MgCd5S2Te4 (P3m1, #156)
functional: PET-MAD-S 1.6 (machine-learned potential)
bulk modulus: 43 GPa

BaSiO3 (R-3m), +2.4% biaxial strain in the (11-20) plane
functional: PBEsol
lowest optical phonon at the zone centre (negative if imaginary): -111.9 cm⁻¹
mean electronic relative permittivity: 3.977
long-wavelength refractive index (mean over directions): 1.994
experiment: unstrained BaSiO3 (amorphous): refractive index 1.646 (at 589 nm)